{"formula": "isolated Zn⁰–Ba⁰ atom pair", "case": "lowest electronic state found, the interaction energy over the bare nuclei's repulsion", "xc": "scalar-relativistic r²SCAN", "remark": "not checked against measurements", "φ(r = 0.3 Å)": 0.123, "φ(r = 0.35 Å)": 0.0967, "φ(r = 0.4 Å)": 0.0773, "φ(r = 0.45 Å)": 0.0610, "φ(r = 0.5 Å)": 0.0487, "φ(r = 0.6 Å)": 0.0325}